Computed values

| crystal | space group | theory | remark | result | experiment |
|---|---|---|---|---|---|
| orthorhombic KCuZrS<sub>3</sub> | Cmcm, no. 63 | r2SCAN+rVV10 | - | mean atomic volume 21.1 Å3/atom | - |
| (211) cubic Pd<sub>2</sub>MnIn surface | Fm-3m, no. 225 | r2SCAN | - | surface energy γ 1.37 J m⁻² | - |
| rhombohedral HgGa<sub>4</sub>P<sub>4</sub>Se | R3m, no. 160 | HSE06 | - | calculated minimum direct band gap 1.63 eV; calculated band gap with SOC 1.51 eV | - |
| monoclinic ordered CaCdTe<sub>1.5</sub>Se<sub>0.5</sub> | C2, no. 5 | HSE06 | - | calculated electronic band gap 2.68 eV | - |
| (001) tetragonal La<sub>5</sub>CS<sub>4</sub> surface | I4/m, no. 87 | RPBE | on (001), next to La | RPBE activation energy for N<sub>2</sub> dissociation from the gas phase 0.26 eV | - |
| monoclinic Sm<sub>2</sub>CuGe<sub>2</sub>O<sub>8</sub> | Cm, no. 8 | HSE06 | 4f levels left out | calculated electronic band gap 4.04 eV | - |
| Ag2GeTe2S | Cmc21 | r2SCAN+rVV10 | - | flatness of the Wulff construction 1.483; Wulff area fraction of the main facet family 33 %; average surface energy of the equilibrium crystal shape 0.31 J m⁻² | - |
| rhombohedral NdBiAl<sub>2</sub>O<sub>6</sub> | R3, no. 146 | HSE06 | 4f levels left out | calculated minimum direct band gap 4.58 eV; calculated band gap with SOC 4.06 eV | - |
| beta-SrSi2 | I41/amd | r2SCAN | - | compression modulus 58 GPa | SrSi2 (SrSi2 type, P4332): bulk modulus 50.3 GPa |
| (10-11) hexagonal Zn<sub>18</sub>TaW<sub>17</sub>N<sub>36</sub> surface | P-6m2, no. 187 | r2SCAN | - | surface energy γ 2.32 J m⁻² | - |
| orthorhombic Mg<sub>3</sub>Hf<sub>2</sub>Ni<sub>2</sub> | Cmmm, no. 65 | r2SCAN | - | net magnetic moment μ 0.00 Bohr magnetons per atom | - |
| cubic CaY<sub>2</sub>O<sub>4</sub> | Fd-3m, no. 227 | r2SCAN | - | enthalpy of formation -3.63 eV per atom | - |